First-principles data

At the HSE06, with r2SCAN's spin-orbit correction level, Ga2Si2O7 [C2/c] (wavelength: 193, thickness: 2000, diameter: 80, bias: 5, gap: HSE06, bands: semilocal) shows a calculated photodiode band gap of 6.06 eV.

According to r²SCAN, Ba3Lu4O9 [R3] has a static ε_r of 29.0.